Computed values

* non-crystalline sp² BN, reaction B-N + H2S → B-SH + H-N of one molecule with one B-N bond, at one 1.51 Å bond picked as typical, with the attacked B bonded to 3 N, and the leaving N to 3 B at angles of 102° and 125° to the bond, at the transition state: r2SCAN+rVV10 (remark: the glass is a bond-switching model; the highest of 3 saddles; a higher saddle may lie on the way) q<sub>Bader</sub>(attacked B) 2.05 e, Bader effective charge of the departing N atom -1.91 e, QTAIM charge of the molecule's S atom -0.49 e, atoms-in-molecules (AIM) net charge of the transferred hydrogen 0.43 e